Simulation summary

Formula  Case  Theory  Remark  Axial hyperfine parameter b of ⁹¹Zr (defined by A∥ = a + 2b) [MHz]
monoclinic O₂Zr  Pb incorporated on the Zr sublattice, charge -1, spin 1/2, about C1 symmetry, nucleus: Zr with 7 O at 2.00 to 2.28 Å, 3.95 Å from the atom with the most spin  DD-PBE0 on HSE06 geometries  this charge is never the stable one; the isotropic part lacks core polarization  -1.08